Computed values

## the gas-phase protolysis RuF5 + HI → RuF4I + HF
ωB97M-V//ωB97X-D3(BJ) results
Eckart tunneling correction factor for the highest transition state at 100 °C: 1
Eckart tunneling correction factor for the highest transition state at 200 °C: 1
Eckart tunneling correction factor for the highest transition state at 300 °C: 1
Eckart tunneling correction factor for the highest transition state at 400 °C: 1

## the gas-phase protolysis SiF(OCH3)3 + CH3OH → Si(OCH3)4 + HF
ωB97M-V//ωB97X-D3(BJ) results
Eckart tunneling correction factor for the highest transition state at 100 °C: 1.2
Eckart tunneling correction factor for the highest transition state at 200 °C: 1.1
Eckart tunneling correction factor for the highest transition state at 300 °C: 1.1
Eckart tunneling correction factor for the highest transition state at 400 °C: 1

## gas-phase formation of Sn(NH2)4 and CH4 from Sn(CH3)(NH2)3 and NH3 by protonolysis
ωB97M-V//ωB97X-D3(BJ) results
Eckart tunneling correction factor for the highest transition state at 100 °C: 6.4
Eckart tunneling correction factor for the highest transition state at 200 °C: 2.7
Eckart tunneling correction factor for the highest transition state at 300 °C: 1.9
Eckart tunneling correction factor for the highest transition state at 400 °C: 1.6

## the gas-phase protolysis NbCl5 + CH3CH2OH → Nb(CH3CH2O)Cl4 + HCl
ωB97M-V//ωB97X-D3(BJ) results
Eckart tunneling correction factor for the highest transition state at 100 °C: 1
Eckart tunneling correction factor for the highest transition state at 200 °C: 1
Eckart tunneling correction factor for the highest transition state at 300 °C: 1
Eckart tunneling correction factor for the highest transition state at 400 °C: 1

## gas-phase formation of Hf(OH)3Cl and HCl from Hf(OH)2Cl2 and H2O by protonolysis
ωB97M-V//ωB97X-D3(BJ) results
Eckart tunneling correction factor for the highest transition state at 100 °C: 1
Eckart tunneling correction factor for the highest transition state at 200 °C: 1
Eckart tunneling correction factor for the highest transition state at 300 °C: 1
Eckart tunneling correction factor for the highest transition state at 400 °C: 1

## the gas-phase oxidative addition Cu(acac) + Si2H6 → Cu(SiH3)2(acac), acac: acetylacetonate
ωB97M-V//ωB97X-D3(BJ) results
Eckart tunneling correction factor for the highest transition state at 100 °C: 1
Eckart tunneling correction factor for the highest transition state at 200 °C: 1
Eckart tunneling correction factor for the highest transition state at 300 °C: 1
Eckart tunneling correction factor for the highest transition state at 400 °C: 1

## gas-phase oxidative addition Rh(MeC(NMe)2)(CO)2 + N2H4 → Rh(MeC(NMe)2)(NH2)2(CO)2, Me-amd: N,N'-dimethylacetamidinate
ωB97M-V//ωB97X-D3(BJ) results
remark: spin-contaminated
Eckart tunneling correction factor for the highest transition state at 100 °C: 1.4
Eckart tunneling correction factor for the highest transition state at 200 °C: 1.2
Eckart tunneling correction factor for the highest transition state at 300 °C: 1.1
Eckart tunneling correction factor for the highest transition state at 400 °C: 1.1

## the gas-phase protolysis Hf(CH3O)4 + CH3SH → Hf(CH3O)3(CH3S) + CH3OH
ωB97M-V//ωB97X-D3(BJ) results
Eckart tunneling correction factor for the highest transition state at 100 °C: 1
Eckart tunneling correction factor for the highest transition state at 200 °C: 1
Eckart tunneling correction factor for the highest transition state at 300 °C: 1
Eckart tunneling correction factor for the highest transition state at 400 °C: 1